DFT results

Crystal & Symmetry & Theory & Calculated smallest direct gap [eV] & measured \\
\hline
hexagonal La2O3 & P-3m1 & HSE03 & 5.250 & La2O3 (C-form, Ia-3): optical gap 5.6 eV (film, onset of strong absorption, UV absorption edge) \\